Relaxed structures from a DFT study of these cases:
- an O vacancy with added H near the interface of amorphous Hf0.5Zr0.5O2 on amorphous SiO2
- an O vacancy near the interface of amorphous Hf0.5Zr0.5O2 on amorphous SiO2

They can include metastable forms and reference structures, such as a clean host or a free molecule. Learned potentials proposed many of the starting structures, and made any amorphous part.

A periodic cell (HHf20O150Si35Zr20, net moment 1 μB), relaxed in r2SCAN:
226
Lattice="11 0 0 0 11 0 0 0 24.4819" pbc="T T T"
O 7.068 3.723 0.081
Hf 8.026 7.364 0.145
Si 8.016 2.4 0.205
Zr 3.291 10.763 0.265
O 0.768 8.693 0.474
O 1.21 3.305 0.565
O 7.043 1.281 0.938
Hf 4.316 7.594 0.94
O 9.323 2.82 1.107
Zr 10.62 4.672 1.177
O 6.234 7.988 1.228
O 1.576 0.273 1.301
Hf 10.793 10.302 1.276
O 9.06 8.752 1.378
O 8.692 5.889 1.521
Zr 7.289 10.118 1.486
O 3.985 0.878 1.903
O 3.393 9.259 1.936
O 9.088 0.178 1.998
Zr 2.244 2.143 2.097
O 0.633 5.944 2.329
O 4.221 3.352 2.505
O 3.423 6.705 2.514
Hf 5.69 1.949 2.737
O 5.862 10.81 2.95
O 0.246 1.627 3.019
O 7.402 3.015 2.999
O 0.233 9.118 2.967
Hf 9.287 1.932 3.129
O 9.82 4.168 3.25
Hf 7.874 4.995 3.225
Hf 1.676 7.663 3.305
O 7.556 9.124 3.293
O 1.709 3.616 3.446
Zr 9.358 8.26 3.413
O 5.943 5.475 3.648
Zr 3.726 10.476 3.559
Zr 3.936 5.021 3.688
O 2.574 1.052 3.972
O 8.219 0.617 4.375
Zr 0.37 5.042 4.401
O 8.352 6.65 4.354
O 10.944 7.155 4.497
O 2.737 8.796 4.579
O 5.372 1.708 4.674
O 2.193 6.029 4.676
Zr 6.722 10.097 4.88
Hf 1.143 2.038 5.022
O 10.012 2.381 5.222
O 9.252 9.101 5.322
O 4.721 10.18 5.265
O 3.895 3.898 5.391
O 7.632 4.414 5.444
O 6.172 8.165 5.491
O 0.315 0.203 5.652
Zr 6.521 6.205 5.737
O 4.471 6.31 5.65
O 1.276 3.911 5.882
Zr 9.236 0.377 6.107
O 10.173 5.341 6.117
Hf 4.158 8.383 6.213
Zr 9.825 7.356 6.32
Hf 4.476 2.207 6.398
Zr 9.048 3.65 6.629
O 2.45 1.646 6.652
Hf 2.776 5.186 6.657
O 7.325 10.661 6.738
O 8.035 6.771 7.13
O 8.409 1.839 7.224
O 0.512 8.059 7.201
Zr 0.919 10.112 7.187
O 2.855 9.73 7.384
O 3.181 7.037 7.544
O 4.902 0.569 7.593
O 5.942 2.905 7.649
O 9.873 10.302 7.771
O 3.451 3.703 7.996
O 5.125 8.745 7.967
O 0.023 3.039 8.093
O 1.274 5.517 8.096
O 5.822 5.762 8.171
Zr 6.789 0.987 8.295
Zr 1.854 2.254 8.569
O 8.786 4.238 8.57
O 0.966 0.426 8.705
Hf 1.68 7.42 8.882
Hf 7.785 6.037 9.031
Hf 4.045 10.346 9.025
Hf 5.12 4.013 9.32
Zr 10.829 4.636 9.305
O 9.784 6.512 9.319
Hf 4.907 7.369 9.41
O 3.366 1.28 9.58
O 8.447 1.128 9.726
O 3.193 8.512 9.723
O 0.44 8.923 9.696
O 6.081 10.454 9.679
Zr 10.145 10.777 9.768
O 6.937 7.6 9.89
O 3.795 5.789 10.006
O 5.975 2.213 10.127
O 6.879 4.634 10.283
O 1.41 3.55 10.37
O 1.09 6.272 10.578
Hf 7.978 2.912 10.661
O 9.067 9.275 10.736
O 9.843 3.697 10.983
Zr 10.418 7.666 11.009
O 10.914 0.921 11.132
O 4.004 3.639 11.095
Zr 7.06 9.371 11.095
O 3.894 10.577 11.348
O 5.107 8.302 11.374
Hf 4.202 1.665 11.474
Hf 2.603 5.066 11.525
Hf 0.285 2.626 11.963
O 8.972 6.625 12.028
Si 4.178 9.29 12.283
O 7.366 10.903 12.274
O 2.382 1.879 12.425
O 7.853 2.447 12.534
O 0.371 7.891 12.697
O 5.432 1.565 12.994
O 1.027 4.346 13.064
O 3.481 5.911 13.085
O 7.27 8.208 13.107
O 2.933 8.685 13.115
Si 6.999 1.205 13.151
Si 8.4 7.055 13.453
O 5.223 9.738 13.478
O 0.309 1.887 13.833
Si 1.841 1.418 13.918
O 1.977 10.848 14.097
Si 0.071 7.61 14.249
O 7.708 5.872 14.304
Si 6.157 8.673 14.251
O 9.641 4.162 14.353
O 9.467 7.804 14.429
Si 0.239 4.565 14.513
Si 4.312 6.046 14.455
O 5.347 7.315 14.514
Si 2.323 9.345 14.479
O 7.412 0.934 14.691
O 5.062 4.618 14.684
O 0.433 6.141 14.768
O 2.769 2.171 14.984
O 0.994 8.646 15.064
Si 8.404 4.747 15.249
O 7.016 9.398 15.417
O 3.423 9.312 15.664
O 7.212 3.797 15.837
O 3.447 6.295 15.825
O 0.696 3.872 15.899
Si 7.635 10.867 15.861
Si 5.594 3.911 16.05
O 4.927 2.457 16.347
O 9.187 10.92 16.356
Si 3.377 2.007 16.469
O 9.144 5.405 16.526
O 3.079 0.519 16.998
O 0.29 1.442 16.957
Si 3.359 9.95 17.148
O 6.817 0.294 17.182
Si 0.883 2.956 17.21
O 5.055 4.838 17.29
Si 4.177 6.214 17.278
O 2.487 2.932 17.463
O 5.276 7.377 17.541
Si 9.989 0.668 17.559
O 4.75 9.863 17.886
Si 8.912 5.719 18.083
O 2.352 9.083 18.068
O 7.573 6.538 18.263
Si 6.168 10.385 18.328
O 9.14 1.823 18.355
O 3.069 6.479 18.43
O 0.151 3.49 18.563
O 10.153 6.585 18.621
H 6.307 2.964 18.683
Si 6.419 7.529 18.678
O 7.014 9.039 18.653
O 10.351 10.578 18.705
O 8.71 4.357 18.921
Si 2.58 7.875 19.136
Si 9.69 3.115 19.181
O 5.989 0.267 19.648
O 1.196 7.593 19.849
Si 10.652 7.237 20.001
O 5.892 7.122 20.16
Si 9.896 10.215 20.22
O 3.624 8.362 20.293
O 9.87 8.61 20.368
O 8.427 10.773 20.581
Si 7.024 0.519 20.839
O 9.694 2.864 20.797
O 7.218 2.105 20.956
O 10.446 6.168 21.209
Si 4.715 7.558 21.188
O 10.94 10.921 21.246
Si 8.387 2.866 21.764
O 3.948 6.282 21.824
O 7.837 4.34 22.121
O 6.33 10.991 22.188
O 5.392 8.517 22.329
Si 0.446 0.338 22.714
O 1.012 1.876 22.714
O 1.047 7.501 22.675
O 5.22 4.226 22.787
Si 10.66 6.596 22.762
O 2.611 4.118 22.895
Si 3.895 5.146 22.995
O 1.74 10.28 23.036
Si 6.114 9.726 23.135
O 8.579 2.074 23.183
Si 6.709 4.642 23.256
O 9.429 7.47 23.273
Si 1.976 2.819 23.638
O 6.784 6.182 23.642
Si 1.607 8.669 23.606
O 10.784 5.362 23.817
O 10.436 0.022 23.905
O 7.492 9.331 23.897
O 3.186 8.6 23.979
O 3.094 1.815 24.258
O 3.944 5.918 24.411
O 5.253 10.241 24.43

A periodic cell (HHf20O150Si35Zr20, net moment 1 μB), relaxed in r2SCAN:
226
Lattice="11 0 0 0 11 0 0 0 24.4819" pbc="T T T"
O 7.085 3.697 0.042
Si 8.019 2.368 0.196
Hf 8.064 7.351 0.162
Zr 3.297 10.764 0.271
O 0.774 8.671 0.468
O 1.232 3.271 0.557
O 7.055 1.255 0.93
Hf 4.325 7.59 0.936
O 9.344 2.771 1.064
Zr 10.619 4.663 1.16
O 6.251 7.97 1.2
O 1.561 0.282 1.262
Hf 10.79 10.28 1.271
O 8.706 5.803 1.433
O 9.067 8.732 1.381
Zr 7.301 10.097 1.502
O 3.976 0.88 1.899
O 3.417 9.26 1.918
O 9.104 0.151 2.032
Zr 2.237 2.135 2.12
O 0.665 5.91 2.285
O 4.223 3.345 2.503
O 3.432 6.7 2.497
Hf 5.699 1.952 2.748
O 7.405 3.039 2.947
O 0.251 1.636 3.032
O 0.286 9.177 2.982
O 5.858 10.822 2.954
Hf 9.289 1.947 3.13
O 9.827 4.16 3.22
Hf 7.891 5.021 3.2
Hf 1.681 7.647 3.287
O 7.532 9.127 3.297
O 1.73 3.609 3.457
Zr 9.408 8.409 3.531
O 5.947 5.498 3.592
Zr 3.728 10.467 3.567
Zr 3.951 5.021 3.68
O 2.569 1.038 3.982
O 8.193 0.679 4.376
Zr 0.385 5.043 4.384
O 8.34 6.676 4.354
O 10.989 7.143 4.445
O 2.772 8.777 4.556
O 5.385 1.734 4.686
O 2.223 6.019 4.669
Zr 6.736 10.132 4.892
Hf 1.14 2.049 5.035
O 10.007 2.405 5.229
O 4.722 10.206 5.276
O 3.922 3.92 5.4
O 7.61 4.409 5.389
O 9.156 9.256 5.412
O 6.183 8.206 5.513
O 4.496 6.333 5.649
O 0.311 0.223 5.673
Zr 6.547 6.239 5.679
O 1.3 3.914 5.89
Zr 9.225 0.42 6.121
O 10.171 5.299 6.08
Zr 9.791 7.36 6.217
Hf 4.171 8.402 6.213
Hf 4.487 2.232 6.409
Zr 9.006 3.691 6.615
Hf 2.784 5.206 6.646
O 2.462 1.662 6.664
O 7.293 10.723 6.763
O 8.016 6.691 7.122
O 0.48 8.107 7.178
Zr 0.899 10.137 7.215
O 8.403 1.878 7.253
O 2.842 9.745 7.384
O 3.183 7.056 7.546
O 4.893 0.6 7.614
O 5.941 2.933 7.681
O 9.874 10.412 7.822
O 3.451 3.735 8.011
O 5.116 8.781 7.984
O 0.041 3.039 8.138
O 1.259 5.549 8.085
O 5.784 5.783 8.246
Zr 6.794 1.015 8.31
Zr 1.87 2.275 8.568
O 8.793 4.253 8.587
O 1.016 0.431 8.767
Hf 1.659 7.454 8.847
Hf 7.774 6.044 9.036
Hf 4.021 10.376 9.021
Hf 5.111 4.047 9.345
Zr 10.834 4.662 9.306
O 9.761 6.514 9.383
Hf 4.899 7.4 9.418
O 3.388 1.328 9.608
O 3.175 8.539 9.729
O 0.418 8.945 9.705
O 6.074 10.481 9.701
O 8.441 1.147 9.767
Zr 10.163 10.81 9.803
O 6.935 7.632 9.899
O 3.79 5.822 10.04
O 5.973 2.24 10.178
O 6.888 4.646 10.31
O 1.421 3.595 10.402
O 1.093 6.308 10.569
Hf 7.988 2.935 10.68
O 9.07 9.31 10.772
O 9.85 3.727 11.012
Zr 10.405 7.678 11.004
O 4.006 3.68 11.14
Zr 7.057 9.396 11.078
O 10.906 0.951 11.2
O 5.101 8.335 11.4
O 3.9 10.62 11.372
Hf 4.235 1.704 11.481
Hf 2.604 5.116 11.531
Hf 0.303 2.671 11.964
O 8.941 6.646 12.035
Si 4.16 9.323 12.29
O 7.335 10.885 12.349
O 2.401 1.912 12.449
O 7.861 2.448 12.561
O 0.353 7.84 12.717
O 5.429 1.59 13.052
O 1.028 4.4 13.091
O 3.482 5.948 13.132
O 7.232 8.215 13.136
O 2.87 8.737 13.076
Si 6.992 1.221 13.175
Si 8.364 7.061 13.451
O 5.166 9.74 13.539
Si 1.851 1.465 13.926
O 0.335 1.985 13.879
O 1.904 10.892 14.129
O 7.68 5.857 14.292
Si 0.029 7.6 14.262
Si 6.131 8.688 14.273
O 9.641 4.156 14.386
O 9.425 7.797 14.449
Si 2.246 9.373 14.438
Si 0.238 4.578 14.526
Si 4.306 6.061 14.497
O 5.347 7.327 14.608
O 7.421 0.972 14.741
O 5.059 4.627 14.727
O 0.399 6.151 14.837
O 2.802 2.175 15.017
O 0.929 8.677 15.056
Si 8.395 4.76 15.241
O 7.018 9.426 15.44
O 3.353 9.309 15.612
Si 7.718 10.851 15.827
O 7.224 3.806 15.887
O 0.697 3.901 15.938
O 3.442 6.277 15.88
Si 5.6 3.922 16.079
O 9.322 10.871 16.218
O 4.972 2.449 16.406
Si 3.416 1.999 16.491
O 9.131 5.449 16.51
O 0.358 1.442 16.942
O 3.088 0.524 17.04
Si 3.438 9.958 17.072
Si 0.942 2.967 17.201
O 7.148 0.294 17.308
O 5.071 4.831 17.34
Si 4.159 6.188 17.334
Si 10.116 0.567 17.428
O 2.529 2.942 17.486
O 4.965 9.947 17.491
O 5.225 7.373 17.651
H 8.165 1.661 18.076
Si 8.914 5.753 18.059
O 2.545 9.104 18.101
O 9.128 1.849 18.178
O 7.565 6.533 18.281
Si 6.244 10.363 18.293
O 3.033 6.439 18.477
O 0.171 3.403 18.581
O 10.17 6.576 18.616
O 6.987 9.001 18.733
O 10.361 10.62 18.689
Si 6.4 7.489 18.754
O 8.712 4.348 18.863
Si 9.714 3.17 19.198
Si 2.63 7.876 19.161
O 5.926 0.248 19.587
O 1.188 7.706 19.803
Si 10.668 7.264 19.989
O 5.922 7.048 20.233
Si 9.874 10.224 20.212
O 3.681 8.335 20.314
O 9.832 8.622 20.311
O 8.391 10.813 20.449
O 9.637 2.783 20.75
Si 6.962 0.489 20.799
O 7.171 2.08 20.875
O 10.48 6.182 21.178
Si 4.733 7.511 21.244
O 10.896 10.929 21.237
Si 8.322 2.817 21.747
O 3.921 6.252 21.834
O 7.82 4.304 22.07
O 6.316 10.931 22.139
O 5.409 8.475 22.366
Si 0.434 0.323 22.72
O 0.994 1.861 22.701
O 1.06 7.5 22.65
O 5.229 4.218 22.774
Si 10.682 6.582 22.756
O 2.615 4.089 22.885
Si 3.893 5.115 23.011
O 1.72 10.259 23.007
O 8.525 2.013 23.14
Si 6.719 4.638 23.243
O 9.445 7.453 23.249
Si 6.13 9.698 23.152
Si 1.983 2.786 23.632
O 6.821 6.176 23.607
Si 1.614 8.659 23.601
O 10.817 5.329 23.77
O 10.41 -0.001 23.89
O 7.52 9.331 23.884
O 3.192 8.593 23.964
O 3.122 1.772 24.183
O 3.958 5.898 24.413
O 5.264 10.24 24.419

A periodic cell (HHf20O150Si35Zr20, net moment 1 μB), relaxed in r2SCAN:
226
Lattice="11 0 0 0 11 0 0 0 24.4819" pbc="T T T"
Si 8.022 2.379 0.205
Hf 8.075 7.347 0.161
Zr 3.314 10.758 0.266
O 1.254 3.28 0.541
O 0.795 8.682 0.474
O 7.041 1.278 0.923
Hf 4.333 7.578 0.929
O 9.339 2.784 1.08
Zr 10.622 4.649 1.164
O 6.261 7.927 1.176
O 1.582 0.28 1.253
Hf 10.799 10.294 1.276
O 8.702 5.8 1.436
O 9.081 8.734 1.372
Zr 7.306 10.1 1.493
O 3.985 0.876 1.898
O 3.432 9.257 1.91
O 9.09 0.156 2.005
Zr 2.242 2.129 2.109
O 0.659 5.906 2.278
O 4.216 3.343 2.508
O 3.424 6.683 2.477
Hf 5.693 1.947 2.751
O 7.396 3.043 2.941
O 5.864 10.813 2.948
O 0.236 1.601 3.004
O 0.282 9.175 2.979
Hf 9.28 1.941 3.131
O 9.823 4.154 3.224
Hf 7.892 5.021 3.211
Hf 1.674 7.638 3.275
O 7.524 9.1 3.271
O 1.693 3.585 3.447
Zr 9.405 8.393 3.512
O 5.948 5.498 3.601
Zr 3.73 10.459 3.56
Zr 3.958 5.024 3.687
O 2.563 1.029 3.97
O 8.184 0.66 4.361
Zr 0.38 5.037 4.383
O 8.347 6.668 4.366
O 10.987 7.139 4.436
O 2.767 8.766 4.542
O 5.371 1.72 4.681
O 2.219 6.007 4.658
Zr 6.736 10.098 4.878
Hf 1.13 2.034 5.019
O 10 2.385 5.215
O 4.724 10.182 5.265
O 3.902 3.899 5.39
O 7.614 4.398 5.394
O 9.133 9.242 5.39
O 6.173 8.176 5.5
O 0.296 0.203 5.647
O 4.485 6.307 5.646
Zr 6.539 6.215 5.703
O 1.287 3.9 5.882
Zr 9.213 0.398 6.109
O 10.165 5.293 6.079
Zr 9.779 7.352 6.204
Hf 4.159 8.38 6.202
Hf 4.467 2.211 6.402
O 2.439 1.638 6.65
Zr 9.016 3.668 6.613
Hf 2.768 5.184 6.644
O 7.282 10.699 6.748
O 8.014 6.694 7.126
O 8.387 1.858 7.235
O 0.467 8.091 7.172
Zr 0.894 10.121 7.186
O 2.835 9.725 7.369
O 3.157 7.04 7.528
O 4.878 0.576 7.601
O 5.924 2.911 7.664
O 9.864 10.375 7.799
O 3.433 3.707 7.999
O 5.106 8.748 7.971
O 0.018 3.026 8.113
O 1.243 5.529 8.092
O 5.775 5.76 8.215
Zr 6.777 0.989 8.296
Zr 1.844 2.249 8.555
O 8.777 4.231 8.575
O 0.99 0.407 8.741
Hf 1.641 7.436 8.844
Hf 7.761 6.021 9.026
Hf 4.011 10.349 9.011
Hf 5.099 4.018 9.328
Zr 10.814 4.638 9.306
O 9.732 6.475 9.43
Hf 4.887 7.372 9.41
O 3.362 1.294 9.588
O 8.426 1.116 9.744
O 3.164 8.511 9.717
O 0.4 8.914 9.709
O 6.056 10.45 9.686
Zr 10.142 10.766 9.784
O 6.92 7.594 9.903
O 3.779 5.792 10.019
O 5.956 2.212 10.151
O 6.868 4.622 10.294
O 1.403 3.564 10.382
O 1.083 6.293 10.581
Hf 7.97 2.907 10.655
O 9.05 9.265 10.76
O 9.834 3.689 10.995
Zr 10.403 7.657 11.036
O 3.987 3.647 11.116
Zr 7.041 9.371 11.077
O 10.897 0.915 11.165
O 5.089 8.304 11.39
O 3.87 10.585 11.357
Hf 4.202 1.672 11.465
Hf 2.587 5.082 11.511
Hf 0.284 2.627 11.947
O 9.006 6.613 12.151
Si 4.158 9.299 12.283
O 7.334 10.888 12.295
O 2.379 1.88 12.445
O 7.835 2.446 12.537
O 0.359 7.937 12.733
O 5.409 1.57 13.014
Si 6.975 1.207 13.143
O 1 4.376 13.054
O 3.452 5.911 13.111
O 7.255 8.204 13.142
O 2.912 8.698 13.122
Si 8.406 7.096 13.536
O 5.191 9.743 13.497
Si 1.818 1.422 13.92
O 0.302 1.937 13.851
O 1.891 10.847 14.115
Si 0.048 7.643 14.273
Si 6.127 8.681 14.257
O 9.618 4.133 14.376
Si 0.215 4.574 14.484
O 7.739 5.931 14.455
Si 4.297 6.045 14.461
O 5.325 7.317 14.534
O 9.455 7.89 14.504
Si 2.297 9.355 14.478
O 7.39 0.952 14.695
O 5.058 4.616 14.694
O 0.339 6.15 14.78
O 2.749 2.131 15.022
O 1.011 8.621 15.115
Si 8.394 4.702 15.272
O 6.98 9.411 15.436
O 3.411 9.357 15.656
O 7.198 3.758 15.847
Si 7.609 10.879 15.849
O 0.709 3.914 15.882
O 3.462 6.273 15.86
Si 5.579 3.889 16.045
O 9.169 10.941 16.344
O 4.912 2.445 16.376
Si 3.362 1.995 16.499
O 9.158 5.22 16.633
O 0.261 1.492 16.955
O 3.078 0.527 17.087
Si 3.361 9.951 17.15
O 6.828 0.311 17.198
Si 0.88 2.996 17.174
O 5.09 4.806 17.316
Si 4.224 6.191 17.29
Si 9.967 0.696 17.529
O 2.469 2.945 17.48
O 5.362 7.327 17.526
O 4.777 9.816 17.838
Si 8.998 5.809 18.08
O 2.371 9.071 18.078
O 9.114 1.886 18.326
Si 6.169 10.376 18.314
O 7.657 6.553 18.367
O 0.111 3.569 18.523
O 3.144 6.483 18.46
O 10.272 6.581 18.608
O 7.039 9.041 18.645
Si 6.444 7.54 18.698
O 10.342 10.646 18.699
O 8.742 4.436 19.129
Si 9.764 3.048 19.225
Si 2.647 7.881 19.151
O 5.966 0.232 19.648
O 1.28 7.571 19.889
H 8.264 4.661 19.961
Si 10.736 7.252 20.019
O 5.927 7.102 20.168
Si 9.913 10.227 20.212
O 3.7 8.394 20.281
O 9.929 8.618 20.304
O 8.42 10.723 20.558
Si 7.019 0.471 20.828
O 9.748 2.804 20.814
O 7.275 2.057 20.888
O 10.449 6.171 21.19
Si 4.749 7.561 21.203
O 10.941 10.938 21.235
Si 8.414 2.768 21.777
O 3.95 6.291 21.798
O 7.877 4.285 21.976
O 6.342 10.989 22.192
O 5.437 8.515 22.324
Si 0.471 0.325 22.716
O 1.038 1.863 22.695
O 5.277 4.25 22.675
O 1.069 7.479 22.666
Si 10.681 6.58 22.77
O 2.663 4.096 22.87
Si 3.937 5.135 22.962
O 1.75 10.252 23.006
O 8.589 2.006 23.177
Si 6.765 4.651 23.16
Si 6.15 9.718 23.152
O 9.47 7.481 23.26
O 6.899 6.187 23.504
Si 2.022 2.796 23.624
Si 1.627 8.652 23.603
O 10.796 5.314 23.768
O 10.448 0.008 23.889
O 7.532 9.331 23.889
O 3.209 8.576 23.954
O 3.152 1.779 24.188
O 7.116 3.713 24.444
O 4.029 5.894 24.375
O 5.281 10.22 24.436

A periodic cell (HHf20O150Si35Zr20, charge -1), relaxed in r2SCAN:
226
Lattice="11 0 0 0 11 0 0 0 24.4819" pbc="T T T"
O 6.232 6.124 0.01
Hf 7.944 7.356 0.189
Zr 3.322 10.665 0.222
Si 8.048 2.432 0.265
O 1.175 3.253 0.544
O 0.815 8.524 0.526
O 6.944 3.675 0.621
Hf 4.402 7.432 0.8
O 7.139 1.193 0.918
Zr 10.65 4.662 1.114
O 9.36 2.799 1.192
O 1.558 0.185 1.346
O 8.751 5.748 1.285
O 6.236 8.263 1.281
Hf 10.843 10.17 1.254
O 9.038 8.615 1.389
Zr 7.367 10.09 1.502
O 4.025 0.8 1.843
O 3.525 9.192 1.839
O 9.231 0.118 2.043
Zr 2.291 2.091 2.047
O 0.62 5.934 2.346
O 4.244 3.259 2.394
O 3.479 6.641 2.428
Hf 5.745 1.896 2.635
Hf 7.838 4.82 2.892
O 5.933 10.798 2.908
O 0.259 9.021 2.985
O 0.363 1.712 3.073
O 7.486 2.83 3.09
Hf 9.384 1.879 3.16
O 9.821 4.175 3.24
Hf 1.733 7.579 3.256
O 1.882 3.674 3.387
O 5.93 5.341 3.425
O 7.704 9.21 3.375
Zr 9.417 8.202 3.517
Zr 3.768 10.411 3.486
Zr 3.871 4.901 3.572
O 2.662 1.032 3.948
O 8.256 6.535 3.984
O 8.354 0.561 4.433
Zr 0.371 5.009 4.389
O 2.809 8.741 4.501
O 5.465 1.673 4.614
O 2.237 6.004 4.63
O 10.963 7.077 4.599
Zr 6.763 10.168 4.886
Hf 1.234 2.025 5.015
O 10.076 2.394 5.241
O 4.753 10.183 5.204
O 7.552 4.36 5.347
O 3.977 3.897 5.351
Zr 6.607 6.231 5.36
O 6.245 8.219 5.415
O 9.342 8.918 5.472
O 4.577 6.311 5.586
O 0.406 0.201 5.663
O 1.35 3.905 5.846
O 10.177 5.266 6.136
Zr 9.341 0.374 6.164
Hf 4.254 8.373 6.171
Hf 4.577 2.198 6.311
Zr 8.942 3.661 6.53
Zr 9.946 7.272 6.535
O 2.567 1.666 6.633
Hf 2.862 5.199 6.61
O 7.433 10.625 6.765
O 7.967 6.613 6.999
O 8.485 1.826 7.236
O 3.004 9.793 7.236
Zr 1.061 10.071 7.168
O 0.672 8.044 7.263
O 5.008 0.582 7.522
O 3.247 7.041 7.516
O 6.048 2.889 7.603
O 10.019 10.309 7.806
O 5.195 8.734 7.942
O 3.529 3.74 7.98
O 1.335 5.49 8.048
O 0.122 2.947 8.13
Zr 6.88 0.953 8.286
O 5.704 5.739 8.404
O 8.83 4.22 8.517
Zr 1.958 2.261 8.551
O 1.208 0.341 8.728
Hf 4.086 10.416 8.948
Hf 7.755 6.011 8.952
O 9.782 6.589 9.046
Hf 1.809 7.331 8.982
Zr 10.857 4.613 9.211
Hf 5.227 3.9 9.257
Hf 4.908 7.423 9.414
O 3.534 1.379 9.573
O 3.216 8.681 9.631
O 6.103 10.45 9.633
O 8.55 1.066 9.711
O 0.513 8.857 9.747
Zr 10.293 10.734 9.786
O 6.962 7.596 9.863
O 6.089 2.174 10.116
O 3.428 6.141 10.072
O 6.983 4.569 10.246
O 1.48 3.54 10.375
O 0.908 6.14 10.548
Hf 8.091 2.876 10.609
O 9.116 9.28 10.708
O 9.919 3.713 10.933
Zr 10.399 7.604 10.929
O 4.086 3.765 11.019
Zr 7.103 9.375 11.03
O 0.035 0.938 11.115
O 5.103 8.383 11.37
O 3.934 10.683 11.411
Hf 4.253 1.746 11.499
Hf 2.571 5.085 11.529
O 8.921 6.576 11.894
Hf 0.337 2.654 11.957
O 7.347 10.909 12.204
Si 4.215 9.379 12.319
O 2.47 1.994 12.488
O 7.994 2.421 12.488
O 0.411 7.807 12.603
O 5.529 1.667 12.981
O 7.263 8.192 13.013
Si 7.08 1.222 13.098
O 1.002 4.366 13.105
O 3.447 5.929 13.109
O 2.984 8.761 13.178
Si 8.383 7.019 13.329
O 5.265 9.776 13.529
O 0.347 1.886 13.823
Si 1.895 1.5 13.967
O 7.658 5.843 14.158
Si 0.094 7.618 14.165
Si 6.202 8.657 14.209
O 2.12 10.942 14.169
O 9.474 7.764 14.278
O 9.627 4.203 14.367
Si 4.29 6.078 14.467
O 5.364 7.32 14.49
Si 2.363 9.412 14.546
O 7.533 0.897 14.607
Si 0.22 4.607 14.556
O 5.006 4.637 14.719
O 0.459 6.186 14.788
O 0.964 8.723 14.962
O 2.743 2.299 15.068
Si 8.351 4.8 15.197
O 7.13 9.329 15.346
O 7.183 3.835 15.816
O 3.376 9.344 15.82
Si 7.623 10.837 15.799
O 3.464 6.381 15.852
O 0.613 3.938 15.977
Si 5.572 3.982 16.095
O 9.02 5.614 16.414
O 4.855 2.578 16.496
O 9.104 10.912 16.45
Si 3.305 2.1 16.57
O 6.577 0.275 16.929
O 3.02 0.587 17.039
O 0.187 1.51 16.972
Si 0.765 3.014 17.299
O 5.141 4.994 17.309
Si 4.221 6.343 17.296
Si 3.328 10.032 17.298
O 5.276 7.556 17.546
Si 9.915 0.717 17.61
O 2.373 2.985 17.563
Si 8.857 5.814 18
O 2.352 9.136 18.23
O 4.649 10.069 18.187
O 7.619 6.761 18.28
Si 6.149 10.583 18.307
O 9.019 1.834 18.387
O 3.125 6.547 18.468
O 10.173 6.546 18.563
O 0.003 3.494 18.653
O 8.579 4.399 18.692
Si 6.425 7.706 18.691
O 6.982 9.231 18.667
O 10.375 10.628 18.715
Si 9.48 3.173 19.22
Si 2.576 7.879 19.248
O 6.319 0.682 19.445
O 1.159 7.543 19.862
Si 10.605 7.217 19.957
O 5.898 7.225 20.15
Si 9.914 10.209 20.211
O 9.801 8.594 20.27
O 3.56 8.237 20.507
H 7.127 3.846 20.637
O 8.544 10.909 20.643
O 9.322 2.995 20.819
Si 7.048 0.472 20.869
O 10.357 6.155 21.165
O 0.042 10.752 21.239
Si 4.725 7.374 21.256
O 6.23 10.278 21.59
O 6.923 1.81 21.689
Si 7.891 3.195 21.742
O 4.078 5.963 21.736
O 0.9 7.553 22.622
O 5.396 8.094 22.586
Si 0.41 0.213 22.727
O 0.922 1.757 22.728
O 7.552 4.622 22.715
Si 10.567 6.567 22.721
O 2.488 3.959 22.765
Si 3.723 5.005 23.02
Si 6.093 9.54 22.989
O 1.724 10.203 23.113
O 9.242 7.317 23.226
O 8.563 2.491 23.251
O 5.02 4.067 23.314
Si 1.888 2.714 23.614
Si 1.606 8.572 23.623
Si 6.428 4.637 23.848
O 10.857 5.373 23.776
O 7.461 9.322 23.843
O 10.372 10.854 23.885
O 3.19 8.515 23.954
O 5.163 10.385 24.012
O 3.01 1.75 24.282
O 3.478 5.923 24.309
